{"compound": "SbTe", "space_group": "Fm-3m, cubic", "method": "Meep, on r2SCAN+rVV10", "extinction ratio of the wire-grid polariser at a wavelength of 193 nm [dB]": 37.1, "pass-axis transmittance of the wire grid at 193 nm [%]": 28}
{"compound": "NpIr2", "space_group": "Fd-3m", "method": "Meep, on r2SCAN", "extinction ratio of the wire-grid polariser at a wavelength of 193 nm [dB]": 18.0, "pass-axis transmittance of the wire grid at 193 nm [%]": 31}
{"compound": "beta-tin", "method": "Meep, on r2SCAN", "extinction ratio of the wire-grid polariser at a wavelength of 193 nm [dB]": 4.9, "pass-axis transmittance of the wire grid at 193 nm [%]": 27}
{"compound": "Sr3Zr2O7", "space_group": "Cmcm, orthorhombic", "method": "Meep, on r2SCAN with the gap of HSE06", "extinction ratio of the wire-grid polariser at a wavelength of 193 nm [dB]": 17.4, "pass-axis transmittance of the wire grid at 193 nm [%]": 29}
{"compound": "L12 YPd3", "method": "Meep, on r2SCAN", "extinction ratio of the wire-grid polariser at a wavelength of 193 nm [dB]": 13.0, "pass-axis transmittance of the wire grid at 193 nm [%]": 27}
{"compound": "La3ZnO", "space_group": "Imma, orthorhombic", "method": "Meep, on r2SCAN+rVV10", "extinction ratio of the wire-grid polariser at a wavelength of 193 nm [dB]": 8.9, "pass-axis transmittance of the wire grid at 193 nm [%]": 21}
{"compound": "La4SnBi2", "space_group": "I-42d", "system": "gap: HSE06, wavelength: 193, period: 100, width: 30, height: 150", "method": "Meep, on PBEsol", "extinction ratio of the wire-grid polariser at a wavelength of 193 nm [dB]": 11.8, "pass-axis transmittance of the wire grid at 193 nm [%]": 29}
{"compound": "Ba2PdGa7", "space_group": "P-4m2", "method": "Meep, on r2SCAN", "extinction ratio of the wire-grid polariser at a wavelength of 193 nm [dB]": 9.1, "pass-axis transmittance of the wire grid at 193 nm [%]": 26}
{"compound": "zincblende zinc polonide", "method": "Meep, on r2SCAN with the gap of HSE06", "extinction ratio of the wire-grid polariser at a wavelength of 193 nm [dB]": 21.1, "pass-axis transmittance of the wire grid at 193 nm [%]": 31}
{"compound": "MnV2O5", "space_group": "Cmcm, orthorhombic", "system": "gap: HSE06, wavelength: 193, period: 100, width: 30, height: 200", "method": "Meep, on r2SCAN+U with the gap of HSE06", "extinction ratio of the wire-grid polariser at a wavelength of 193 nm [dB]": 45.5, "pass-axis transmittance of the wire grid at 193 nm [%]": 19}
{"compound": "GdZnSi3", "space_group": "I4mm, tetragonal", "method": "Meep, on r2SCAN+rVV10", "extinction ratio of the wire-grid polariser at a wavelength of 193 nm [dB]": 12.0, "pass-axis transmittance of the wire grid at 193 nm [%]": 30}
{"compound": "GdMgIn", "space_group": "P-62m, hexagonal", "method": "Meep, on r2SCAN", "extinction ratio of the wire-grid polariser at a wavelength of 193 nm [dB]": 10.0, "pass-axis transmittance of the wire grid at 193 nm [%]": 26}
{"compound": "Fe7Co", "space_group": "R-3m, rhombohedral", "method": "Meep, on r2SCAN", "extinction ratio of the wire-grid polariser at a wavelength of 193 nm [dB]": 6.3, "pass-axis transmittance of the wire grid at 193 nm [%]": 21}
{"compound": "LiPd2Sn", "space_group": "Fm-3m, cubic", "method": "Meep, on r2SCAN", "extinction ratio of the wire-grid polariser at a wavelength of 193 nm [dB]": 15.9, "pass-axis transmittance of the wire grid at 193 nm [%]": 26}
{"compound": "Sc2CuSi2", "space_group": "C2/m, monoclinic", "method": "Meep, on r2SCAN", "extinction ratio of the wire-grid polariser at a wavelength of 193 nm [dB]": 20.8, "pass-axis transmittance of the wire grid at 193 nm [%]": 31}
{"compound": "SmPdGa", "space_group": "Pnma", "method": "Meep, on r2SCAN", "extinction ratio of the wire-grid polariser at a wavelength of 193 nm [dB]": 13.3, "pass-axis transmittance of the wire grid at 193 nm [%]": 25}